{"formula": "CaCoSn", "sg": "P4/nmm", "xc": "DFT (PBEsol)", "magnetization M [μ_B/atom]": 0.19}
{"formula": "Ti3AuN", "sg": "Pm-3m", "case": "+3% biaxial strain in the (001) plane, other dimensions held", "xc": "MS1", "magnetization M [μ_B/atom]": 0.22}